Simulation summary

compound & space group & theory & absorption of a small sphere in water (400 to 700 nm) [μm²/μm³] & absorption of a small sphere in water (700 to 1350 nm) [μm²/μm³] \\
\hline
MgPt4Zn8 & I4/mmm & r2SCAN & 27 & 4.4 \\
TaFe4Sn & F-43m & r2SCAN & 12 & 3.4 \\